Calculated properties

With DFT (r2SCAN), we obtain for Ca2 Ga2 Sr1 (#139) an average volume per atom of 31.1 A^3/atom.
With TM, we obtain for the (010) surface of ordered Mg0.5Hg0.5S (#33) (4.1 Å film) an E_vac − E_CBM of 3.68 eV.
With DFT (PBEsol), we obtain for S-site Cl (Cl_S) (next to 2 Cu and 2 Fe) in Cu1 Fe2 S3 (#62) (1 in 12) (remark: doubtful) a net spin magnetisation per cell of 0.074 Bohr magnetons, a largest local magnetic moment (spin contribution) of 1.097 Bohr magnetons and a spin polarisation in the vicinity of the Fermi level of -1.14 %.
With PBEsol+DMFT, we obtain for Na-site Li (Li_Na) in K1 Na1 O6 Ru2 (#15) (16.7% Li) (remark: not the ground state) a largest long-lived d-shell local moment in the paramagnetic state of 0.719 Bohr magnetons and a maximum instantaneous local moment of a d shell of 1.573 Bohr magnetons.
With MS0, we obtain for Al-site Si (Si_Al) in Ag1 Al4 (#12) (1 in 24) (remark: doubtful: it includes the strain energy of another functional's geometry) a ΔE_sub of 0.89 eV.
With SevenNet-l3i5 (machine-learned potential), we obtain for Mo-site Ti (Ti_Mo) in Mo6 Se8 Sr1 (#148) (1 in 12) a ΔE_sub of -1.52 eV.
With hybrid DFT (HSE06), we obtain for the (110) surface of O6 V2 Zn1 (#38) (3.7 Å film) an E_vac − E_CBM of 4.50 eV.
Calculations on Ba-site La (La_Ba) (11-fold site) in Ba2 In1 Te4 (#11) (1 in 8) with PET-OMat-S (machine-learned potential) yield a ΔE_sub of -0.18 eV.
Calculations on the (001) surface of Ti3Ga2N (P4132) (5.1 Å film) with DFT (PBEsol) yield an electron work function of 3.71 eV.
Calculations on ordered CuI0.25Cl0.75 (#215) with DFT-LDA yield a hole conductivity effective mass (directional harmonic mean) of 0.692 m0, a G_Hill of 11.09 GPa, a VRH Young's modulus of 31.43 GPa, a maximum phonon frequency at Γ (simulation cell) of 257.4 1/cm, an alloy formation enthalpy from the F-43m parent compounds CuI and CuCl of 18.70 meV atom⁻¹ and a Hill-averaged Poisson ratio of 0.417.
Calculations on an isolated sheet of Al1 Ga1 S1 Se1 (#156) (2 layers) with PBEsol+D3 yield an average electron effective mass of 0.51 m0.
With DFT (r2SCAN), we obtain for the neutral Mg vacancy (V_Mg) in zincblende MgS (54-atom cell) an average outward displacement of the defect's nearest neighbors of 0.109 Å and a max. displacement of host atoms of 0.109 Å.
With DFT (PBEsol), we obtain for Bi1 Ga1 O6 Te1 (#149) an average volume per atom of 12.9 A^3/atom.
Calculations on the neutral Cu vacancy (V_Cu) (site 4 of 4) in hexagonal Cu3P (24-atom cell, P-rich) with PET-OMat-S (machine-learned potential) yield an energy of formation of -0.09 eV.
Calculations on the neutral Sc vacancy (V_Sc) in Mg2 Pd3 Sc3 (#193) (32-atom cell) with DFT (r2SCAN) yield a density of states N(E) averaged over approximately E_F ± 0.4 eV of 0.712 states/eV per atom.
Calculations on neutral antisite Fe on the Mn sublattice (Fe_Mn) in Fe1 Mn1 Si2 (#123) (32-atom cell, from the pure elements) with SevenNet-l3i5 (machine-learned potential) yield an energy of formation of -0.26 eV.
Calculations on the (11-20) surface of Ge1 La2 Ni3 (#187) (8.2 Å film) with hybrid DFT (HSE06) yield a calculated band-gap energy of 0.00 eV.
Calculations on a neutral P-on-As antisite in Zr2NiAsP (P63/mmc) (30-atom cell) with hybrid DFT (HSE06) yield a density of states N(E) averaged over approximately E_F ± 0.4 eV of 0.192 states/eV per atom.
Calculations on Se-site P (P_Se) (site 4 of 6) in S4 Se6 Sn4 Zr1 (#156) (1 in 18) with DFT-LDA (remark: doubtful: it includes the strain energy of another functional's geometry) yield a ΔE_sub of 1.81 eV.
Calculations on the (110) surface of Y1 Zn1 Zr2 (#99) (7.0 Å film) with hybrid DFT (HSE06) yield a density of states N(E) averaged over approximately E_F ± 0.2 eV of 0.952 states/eV per atom.
Calculations on ordered As2Te1.5S1.5 (#8) with PET-OMat-S+D3(BJ) (machine-learned potential) yield an average volume per atom of 24.0 A^3/atom.
With DFT-LDA, we obtain for CaAu2Zn2Ga2 (R-3m) a density of states N(E) averaged over approximately E_F ± 0.4 eV of 0.363 states/eV per atom.
Calculations on Hf4 N4 Ta1 (#87) with N12 yield a calculated band-gap energy of 0.00 eV.
Calculations on the (10-10) surface of Bi2 Mg1 Zr6 (#189) (6.7 Å film) with DFT-LDA yield a density of states N(E) averaged over approximately E_F ± 0.2 eV of 1.405 states/eV per atom.
Calculations on B1 H3 S1 (#26) with CAM-B3LYP yield a calculated largest gap near E_F of 9.246 eV and a calculated HOMO-LUMO energy gap ΔE_HL of 9.246 eV.
Calculations on the neutral Zn vacancy (V_Zn) (site 3 of 4) in Bi1 O3 Zn1 (#2) (40-atom cell) with DFT (r2SCAN) yield an average outward displacement of the defect's nearest neighbors of 0.168 Å and a max. displacement of host atoms of 0.280 Å.
With DFT (PBEsol), we obtain for the (010) surface of Ag1 Cs1 Se4 (#19) (8.9 Å film) (remark: doubtful: the cell's symmetry or starting geometry may have kept it from a lower structure) an ionization energy of 4.21 eV.
With DFT-LDA, we obtain for the neutral Sr vacancy (V_Sr) (site 1 of 2) in Ga8 Mg3 Sr3 (#12) (28-atom cell, from the pure elements) (remark: doubtful: it includes the strain energy of another functional's geometry) an energy of formation of 3.14 eV.
Calculations on a neutral O interstitial (O_i) in Ga1 Ni1 Sn1 (#216) (24-atom cell, from the pure elements) with DFT-LDA (remark: doubtful: it includes the strain energy of another functional's geometry) yield an energy of formation of 0.78 eV.
With r2SCAN+D3(BJ), we obtain for Hf1 O4 V1 (#12) a largest local magnetic moment (spin contribution) of 0.796 Bohr magnetons.
With HISS, we obtain for the (11-20) surface of Cd2 Hg2 S1 Se3 (#156) (8.6 Å film) a calculated band-gap energy of 2.29 eV.
Calculations on Mg3 Pt2 Rh1 (#164) with OFR2 yield a density of states N(E) averaged over approximately E_F ± 0.4 eV of 0.247 states/eV per atom.